Calculated properties

Within r2SCAN, HfZr2PbO8 [I-42m] (under 10 GPa pressure) is found to have a lowest Γ-point phonon frequency excluding acoustic modes (imaginary reported as negative) of 65.72 cm^-1, a mean high-frequency relative permittivity of 5.369, a polarization-averaged long-wavelength refractive index of 2.317 and a ne − no of -0.128.